Computed values

## tetragonal ordered TiIn₀.₈Ga₀.₂(110) (space group P4/mmm, No. 123), 8.3 Å thick film
HSE06 results
remark: doubtful: it includes the strain energy of another functional's geometry
γ_surf: 1.50 J/m2